Simulation summary

formula	space group	system	measured	method	calculated minimum direct band gap [eV]
GaAl4As5	Cm	(010) surface, 4.0 Å film	-	PBEsol	1.947
wolframite-type MgWO4	P2/c	(010) surface, 5.8 Å film	bulk MgWO4 (wolframite, P2/c): band gap = 4.06 eV (direct, optical absorption)	HSE06	5.416